Calculated properties

Q: What does PBEsol give for MgF2 [P42/mnm] (rutile-type structure, in tension along [001], other stresses relaxed) (remark: the same calculation in r2SCAN missed its lab check; in r2SCAN an instability sets in before the peak)?
A: The ideal tensile strength (first peak of the true stress) is 22.3 GPa.

Q: What does RPBE on r2SCAN+rVV10 geometries give for a shorted capacitor of wurtzite Al0.67Sc0.33N (0001) between Al(111) electrodes (8 cation planes thick, ordered alloy with zigzag chains of the rarer cation, fcc Al strained to fit the film, abrupt single-domain model, polarized from bottom to top, with one N vacancy in the layer of cation plane 4 from the bottom, one per 55 Å², neutral cell) (remark: not checked against measurements; an electrode reconstructed)?
A: The vacancy formation energy (relative to N2 at 0 K, uncorrected) is 3.93 eV.

Task: estimate the rev-vdW-DF2 result for CH3CCHC(CH2)O adsorbed on Al/Cu-terminated η2-CuAl(001) (axes b < c < a).
Answer: shortest bond from adsorbate C to surface Al 2.03 Å, shortest bond from adsorbate O to surface Al 1.80 Å, longest C-C bond length within the adsorbate 1.50 Å and C-O bond length within the adsorbate 1.30 Å

Q: What does a mean-field microkinetic model on rev-vdW-DF2 (worse than guessing on published processes) give for thermal IrAl ALD (substrate: Al/Ir-terminated IrAl(110), first pulse: IrCl(CO)3, second pulse: Al(CH3CH(CH2)CH3)3) (doses: 10 Pa for 2 s then 100 Pa for 10 s, with 5 s purges) (remark: this model missed its lab check; growth from the precursor alone may be false; the model has no sink for the precursor's carbon, so any that stays limits growth; saturation is unsure, as dense layers rebuild the surface; self-limited growth, off the film's composition, with solid C favoured)?
A: The net Al growth per cycle (200 °C) is 0.0088 atoms/nm² and the net Ir growth per cycle (200 °C) is 7.1 atoms/nm².

Q: What does r2SCAN+rVV10 on rev-vdW-DF2 geometries give for an ordered monolayer of the thiol C6H6S (R-SH → RS* + ½ H2, R = phenyl) on bare Cu(110) surface (3.19 molecules per nm², 2 per cell) (remark: this kind of calculation missed its lab check; without the metal adatoms that real thiolates bind; such changes were mostly too negative; a thicker slab binds a little more weakly; a ring has leant over, and binds through its carbons)?
A: The change in work function on coating is -0.53 eV.

Task: estimate the r2SCAN+rVV10 result for layered hexagonal (held flat) AlN with Mg on 25% of the cation sites and Hf on 25% of the cation sites, with the dopants confined to every second basal plane (stress-free, Al24Mg12Hf12N48 cell).
Answer: effective coordination number of Mg 4.7, mean bond length of Mg 2.057 Å, effective coordination number of Al 4.3, mean bond length of Al 2.023 Å, effective coordination number of Hf 4.7 and mean bond length of Hf 2.061 Å

Q: What does DD-r2SCAN give for K on Al's site in wurtzite AlN [P63mc] (net spin 1 μB at charge -1 and 0 μB at charge -2) (remark: such values missed their lab check)?
A: The relaxation energy (charge -1, from the geometry of charge -2) is 0.90 eV, the Huang Rhys factor (charge -1, from the geometry of charge -2) is 19, the effective phonon energy (charge -1, along the -1/-2 configuration coordinate) is 41 meV, the relaxation energy (charge -2, from the geometry of charge -1) is 0.96 eV, the Huang Rhys factor (charge -2, from the geometry of charge -1) is 19 and the effective phonon energy (charge -2, along the -1/-2 configuration coordinate) is 44 meV.

Q: What does optB88-vdW//rev-vdW-DF2 give for the reaction Rh(acac)(cod)* + O* → Rh(cod)* + CH3C(O)2CHC(CH3)O* on Rh(111) precovered with 5.1 O per nm² (1.57 nm² cell, acac: acetylacetonate, cod: 1,5-cyclooctadiene) (remark: the same calculation in rev-vdW-DF2 missed its lab check on clean surfaces' barriers; the barrier may be far too high, as the path may not begin at the reactant's lowest pose; the barrier may be too low, as DFT didn't follow the whole path; DFT didn't follow the whole path)?
A: The activation barrier from the separately adsorbed reactants is 1.57 eV.

Q: What does HSE06 give for a vacancy on the oxygen sublattice complexed with yttrium at the zirconium position in zircon (ZrSiO4) (charge 0, spin 1/2, about Cs symmetry, nucleus: O with 1 Si at 1.61 Å and 2 Zr at 2.15 to 2.30 Å, 1.61 Å from the atom with the most spin, mean of 2 alike) (remark: this charge is never the stable one)?
A: The isotropic ¹⁷O hyperfine coupling a is -31.2 MHz, the axial ¹⁷O hyperfine coupling b (A∥ = a + 2b) is -9.57 MHz, the quadrupole coupling eQVzz/h of ¹⁷O is -3.04 MHz, the field-gradient asymmetry η is 0.68, the net spin on the atom (in its Voronoi cell) is 0.056 electrons and the net s spin on the atom (in its PAW sphere) is 0.004 electrons.

Task: estimate the HSE06 result for manganese diffusing interstitially in θ-alumina [C2/m, No. 12] (path: the lowest for long-range travel along one line, charge +2) (remark: not checked against measurements).
Answer: migration barrier 0.76 eV and migration volume (positive if pressure raises the barrier) 1.0 Å³

Task: estimate the HSE06 ΔSCF on r2SCAN+rVV10 geometries result for a B atom (bonded to 4 H and B; 2.5 Å above the adsorbate-free surface's top heavy atom) of intact adsorbed B2H6 on HfO2(001) (monoclinic, fluorinated, bridging F: 7.6 nm⁻²) (coverage 0.95 per nm²) (remark: not checked against measurements; one of several forms of this termination; the surface is metastable, as it has a lower form; at best metastable, as a reacted form is lower).
Answer: core-level B 1s binding-energy shift (relative to B bonded to 4 H and B in gaseous B2H6) -0.63 eV

Q: What does PBEsol on r2SCAN geometries give for amorphous Al3O3N with one added La atom (charge +3, Fermi level at mid-gap, mean over cells' lowest sites) (remark: not checked against measurements; a learned potential made the glass)?
A: The solution energy (against bulk La) is -2.28 eV and the solution energy (against a free La atom) is -7.02 eV.

Q: What does HSE06 give for interstitial sodium complexed with substitutional zinc in diamond cubic silicon (net spin 1 μB at charge 0 and 0 μB at charge -1)?
A: The mass-weighted displacement ΔQ between the charge states (0/-1) is 1.79 amu^½ Å and the largest displacement of an atom between the charge states (0/-1) is 0.17 Å.

Task: estimate the r2SCAN result for magnesium at the tantalum position in tetragonal Ta4N3 [I4/mmm, No. 139] (vacancy-ordered rock-salt structure, the lowest of the inequivalent sites) (remark: not checked against measurements; the ideal crystal is unstable in this method).
Answer: solution energy (against bulk Mg and bulk Ta) -0.27 eV

Task: estimate the rev-vdW-DF2//r2SCAN+rVV10 result for the reaction O-H* + (O)2Ti(NMe2)2* → (O)3Ti(NMe2)* + HNMe2 (later ligand exchange; following O-H* + Ti(NMe2)4 → O-Ti(NMe2)3* + HNMe2 and then O-H* + O-Ti(NMe2)3* → (O)2Ti(NMe2)2* + HNMe2; the grafted Ti is bonded to two O of the surface) on hydroxylated anatase TiO2(001), with 4.7 terminal OH per nm² (1.28 nm² cell) (remark: r2SCAN+rVV10 missed its lab check on barriers; a lower path may exist; the proton has already passed before the step; the starting fragment isn't quite the equation's).
Answer: activation barrier (from an intermediate) 0.63 eV

Q: What does HSE06 on r2SCAN geometries give for a Ga atom (bonded to 5 O; to 4 O without the defect; 3.74 Å from the defect) at interstitial H (charge -1; as H on metal; nearest metals Ga at 1.5 Å, Ga at 2.4 Å, Ga at 3.1 Å, Ga at 3.2 Å and Ga at 3.3 Å) in a-Ga2O3 (remark: such values missed their lab check; a learned potential made the glass; usually not the lowest form at this charge)?
A: The quadrupole coupling C_Q of ⁷¹Ga is 19.2 MHz.

Task: estimate the rev-vdW-DF2//r2SCAN+rVV10 result for the etch step *InCl + Cl2(g) → *InCl-Cl + Cl (on 1 P), where Cl is shared with In (Cl2 splitting its Cl-Cl bond; once the site has reacted with 1 Cl2) on bare InP(110) (1.47 nm² cell) (remark: not checked against measurements; a barrierless path may exist; a higher saddle may lie on the way; a lower path may exist; the saddle covers only a later part of the step).
Answer: activation barrier (from the start of the path) 0.46 eV and transition-state energy (relative to the separated reactants) -2.21 eV

Q: What does rev-vdW-DF2 give for the ethylcyclopentadienyl elimination step Al(CH3CH(CH2)CH3)(EtCp)* ⟶ Al(CH3CH(CH2)CH3)* + EtCp* on a RuAl(110) slab with mixed Al/Ru termination (remark: this method missed its lab check; an adsorbate's ring lies on the surface, and has nearly left its metal)?
A: The activation barrier from the adsorbed reactant is 0.14 eV.

Q: What does rev-vdW-DF2 give for the reaction AlI2* + NiCl2* → AlClI2* + NiCl* on Al-terminated Ni2Al3(10-11) (remark: this method puts whole depositions too far uphill)?
A: The reaction energy (each species adsorbed separately) is -0.33 eV.

Q: What does rev-vdW-DF2 give for the reaction Ta((CH3)3CN)(N(CH3)2)(NH)* + H* → Ta((CH3)3CN)(NH)* + HN(CH3)2* on N-terminated ε-TaN(10-11) (remark: this method puts whole depositions too far uphill)?
A: The reaction energy (each species adsorbed separately) is 1.17 eV.

Q: What does ωB97X-D3(BJ) give for the abstraction GeH4(g) + NH2(g) → GeH3(g) + NH3(g)?
A: The activation entropy at 298 K and 1 bar (from separated reactants, doublet path) is -100.8 J/(mol K) and the zero-point contribution to the activation enthalpy (from separated reactants, doublet path) is 3.6 kJ/mol.

Q: What does DD-PBE0 give for Cl on O's site in amorphous In-Ga oxide (In:Ga = 3:1) (remark: a learned potential made the glass; not checked against measurements)?
A: The standard deviation over sites of the reaction energy of filling the O vacancy (from ½Cl2, charge +2 when empty and +1 when filled, Fermi level at the conduction band minimum) is 0.61 eV.

Task: estimate the optB88-vdW on rev-vdW-DF2 geometries result for an ordered monolayer of the carboxylic acid C8H8O2 (R-COOH → RCOO* + ½ H2, R = benzyl) on bare Al(111) surface (4.15 molecules per nm², 2 per cell) (remark: not checked against measurements; noisy by about 0.05 eV).
Answer: work function of the uncoated surface 4.22 eV

Task: estimate the transition-state theory on r2SCAN+rVV10 with RPBE's prefactor result for a single Ru atom adsorbed on the Co(0001) surface at 1/4 ML I coverage (remark: not checked against measurements; the search for paths was incomplete; the added element's arrangement is assumed; the prefactor is assumed, and may be tenfold off).
Answer: rate per path of hopping in the second easiest direction (25 °C) 3.3e+06 s⁻¹, rate per path of hopping in the second easiest direction (100 °C) 5.3e+07 s⁻¹, rate per path of hopping in the second easiest direction (250 °C) 1.3e+09 s⁻¹ and rate per path of hopping in the second easiest direction (400 °C) 7.2e+09 s⁻¹

Task: estimate the r2SCAN molecular dynamics result for one impact of a neutral 35 eV Ar atom on reconstructed, unterminated β-Si3N4(0001) slab (incident along the normal, aimed at a point 0.1 Å from the highest Si atom, on a line that passes 0.10 Å from Si 0.6 Å below the top and 1.66 Å from N at the top, slab at 0 K, at the moment of the greatest force on the projectile) (remark: one trajectory, not a mean).
Answer: force on the projectile 67.0 eV/Å, distance from the projectile to the nearest Si atom 1.41 Å, depth of the projectile (below the host's highest atom, negative above it) -0.63 Å and kinetic energy of the projectile 8.12 eV

Q: What does HSE06 give for Ce on Al's site in GaAl3P4 [P-43m] (an ordered alloy)?
A: The distance from the Ce atom to its nearest neighbour, P (charge +1) is 2.64 Å, the displacement of the Ce atom from the lattice site (charge +1) is 0.18 Å, the distance from the Ce atom to its nearest neighbour, P (charge 0) is 2.72 Å and the displacement of the Ce atom from the lattice site (charge 0) is 0.07 Å.

Task: estimate the PBEsol on HSE06 geometries result for an O vacancy (charge 0; 3.1 Å into the amorphous SiO2 from the interface; nearest its centre are Si at 1.3 Å, Si at 1.4 Å and O at 2.3 Å) in a stack of bilayer of a-Al2O3 on top of a-SiO2 (remark: atoms' shifts narrowly missed their lab check; one small model of the interface).
Answer: initial-state Si 2p binding-energy shift caused by the defect (mean over 2 atoms 3.9 Å from the defect's centre) 0.08 eV and initial-state Si 2p binding-energy shift caused by the defect (one atom 4.2 Å from the defect's centre) 0.01 eV

Q: What does HSE06 on r2SCAN geometries give for an In atom (bonded to 5 O; 3.44 Å from the defect) at an O vacancy with one H 2.1 Å away (charge -1; as H on metal; the missing O was bonded to 2 In and 2 Zn; the metals nearest to the vacant site are In at 1.4 Å, Zn at 2.2 Å, Zn at 2.6 Å, Zn at 2.7 Å and In at 2.7 Å) in amorphous InGaZnO_x (In/Ga/Zn molar ratio 5/1/6) (remark: such values missed their lab check, which had only other elements; a learned potential made the glass; the structure isn't a minimum in HSE06; it may ionize in a larger cell; metals trap two of the electrons, and in HSE06 such forms are almost never as stable as charge +1)?
A: The quadrupole coupling C_Q of ¹¹⁵In is 135 MHz.

Q: What does r2SCAN+rVV10 give for Si dangling bond back-bonded to one Ge, one O and one Si near the interface of HfO2/SiO2 on Si0.5Ge0.5(001) pseudomorphically strained to Si (0.4 Å into the Si0.5Ge0.5 from interface 4, the lower (001) face of Si0.5Ge0.5 against SiO2, total charge 0, reaction: Si-H + H2O → Si-OH + H2) (remark: one path at one site in one model; the products have a lower arrangement; not checked against measurements)?
A: The energy of the final state relative to the neutral passivated site alone and H2O in the gas is -0.60 eV.

Q: What does HSE06 give for interstitial silicon in 4H-silicon carbide (4H polytype, charge +1, spin 1/2, about C1 symmetry, nucleus: Si with 4 C at 1.87 to 1.89 Å, 2.93 Å from the atom with the most spin) (remark: this charge is never the stable one; probably depends on the cell's size; sensitive to the k-mesh)?
A: The net spin on the atom (in its Voronoi cell) is 0.028 electrons, the net s spin on the atom (in its PAW sphere) is 0.004 electrons, the net p spin on the atom (in its PAW sphere) is 0.004 electrons and the net d spin on the atom (in its PAW sphere) is 0.004 electrons.

Q: What does r2SCAN give for potassium diffusing interstitially in cubic scandium oxide (path: the lowest for long-range travel, charge +1) (remark: a rival form or path lies close; not checked against measurements)?
A: The lowest principal value of the saddle's elastic dipole less the ground state's orientation average (positive if it expands the crystal) is -1.0 eV, the middle principal value of the saddle's elastic dipole less the ground state's orientation average (positive if it expands the crystal) is 6.7 eV and the highest principal value of the saddle's elastic dipole less the ground state's orientation average (positive if it expands the crystal) is 13.2 eV.

Task: estimate the PBE0-D3(BJ)//ωB97X-D3(BJ) result for the gas-phase reaction Al(CH3CH(CH3)O)(CH3)2 + Si(OH)3(Si(OH)3) → Al(CH3CH(CH3)O)(Si(OH)3)(CH3) + Si(OH)3(CH3) (second reactant: a molecular model of an oxygen vacancy, which is an Si-Si bond; surface modeled: silica) (remark: not checked against measurements; the pair has a much lower bound form, so the molecule may stay on the site instead).
Answer: reaction enthalpy at 298 K -11.1 kJ/mol